Simulation summary

Calculations on MgAlInTe4 in Ama2 with sX-LDA (remark: doubtful: it includes the strain energy of another functional's geometry) yield an energy of mixing ΔE$_{mix}$ (reference states: MgAl$_{2}$Te$_{4}$ and MgIn$_{2}$Te$_{4}$, both in space group Ama2) of 4.223 meV atom⁻¹.